Computed values

Task: estimate the WC result for a (110)-oriented surface of Ca2GaSi (space group Amm2, no. 38) (8.9-Å-thick slab).
Answer: electron work function 3.3 eV

Q: What does HISS give for the Cu_Ga defect in CoGaSn (space group F-43m, no. 216) (1 in every 8 substituted)?
A: The electronic density of states near the Fermi level (within about 0.4 eV) is 0.427 states/eV per atom.

Q: What does DFT-r2SCAN give for PdSbF6 (space group Fm-3m, no. 225)?
A: The lattice constant a is 8.441 Å.

Task: estimate the PET-OMat-S (machine-learned potential) result for a neutral Si vacancy (next to 8 Mo and 2 Si) in Mo9NiSi6 (space group C2) (32-atom cell, from the pure elements).
Answer: E_f 2.5 eV

Task: estimate the rigid-ion Morse (force field) result for Ti3Sn5O16 (space group C2, no. 5).
Answer: isotropic aggregate V_S 4.273 km s⁻¹ and Debye temperature Θ_D from the average sound velocity 631.2 K

Task: estimate the DFT-PBEsol result for a (001)-oriented surface of MgGaAs (space group C2, no. 5) (22.5-Å-thick slab) (remark: doubtful: the cells may differ in a second way, such as a distortion that only some of them made, so their differences needn't come from the stated change).
Answer: surface energy γ 0.4 J/m2

Q: What does DFT (LDA) give for NiCu2Sn4 (space group R-3m)?
A: The electronic density of states near the Fermi level (within about 0.2 eV) is 0.400 states/eV per atom.

Q: What does r²SCAN+SOC give for BaCu8P4 (space group P-1, no. 2)?
A: The electronic density of states near the Fermi level (within about 0.4 eV) is 0.302 states/eV per atom.

Q: What does r²SCAN+D3(BJ)-ATM give for a vanadium-on-Ti substitution in δ′-Ti2N (space group I4_1/amd, no. 141) (12.5% V-doped)?
A: The electronic density of states near the Fermi level (within about 0.4 eV) is 0.506 states/eV per atom.

Q: What does optB86b-vdW give for HfO2 (space group P4_2/nmc, no. 137)?
A: The calculated largest gap near E_F is 4.644 eV and the calculated HOMO-LUMO energy gap ΔE_HL is 4.644 eV.
Experiment gives HfO2 (phase not stated) a band gap of 5.6 eV.

Task: estimate the r²SCAN+rVV10 result for the Ta_i[0] defect in Ta2Mo2Se5Te3 (space group P3m1, no. 156) (36-atom simulation cell) (remark: doubtful: the cells may differ in a second way, such as a distortion that only some of them made, so their differences needn't come from the stated change).
Answer: electronic density of states near the Fermi level (within about 0.4 eV) 0.348 states/eV per atom, total spin magnetic moment of the cell 0.000 μ_B and largest single-site spin moment (m_max) 0.000 μ_B

Q: What does SCAN+rVV10 give for the Ne_i[0] defect in Y8SiAs4S3 (space group R-3m, no. 166) (32-atom simulation cell)?
A: The electronic density of states near the Fermi level (within about 0.4 eV) is 0.215 states/eV per atom.

Task: estimate the HSEsol result for the F_i[0] defect in SrRuIrO6 (space group P312, no. 149) (27-atom simulation cell) (remark: doubtful).
Answer: calculated largest gap near E_F 0.736 eV, calculated HOMO-LUMO energy gap ΔE_HL 0.000 eV, total spin magnetic moment of the cell 4 μ_B and largest single-site spin moment (m_max) 1.854 μ_B

Q: What does DFT-HSE06 give for the Ge_Bi defect (site 1 of 2) in Ni2InBi (space group P-6m2, no. 187) (1 in every 9 substituted)?
A: The electronic density of states near the Fermi level (within about 0.4 eV) is 0.402 states/eV per atom.

Q: What does DFT-HSE06 give for a (11-20)-oriented surface of Ag6Cu (space group R-3m, no. 166) (7.1-Å-thick slab)?
A: The calculated energy gap is 0.0 eV.

Q: What does DFT-r2SCAN give for the Cd_Al defect in Ta3Al2C (space group P4_132, no. 213) (6.25% Cd-doped)?
A: The calculated HOMO-LUMO energy gap ΔE_HL is 0.000 eV.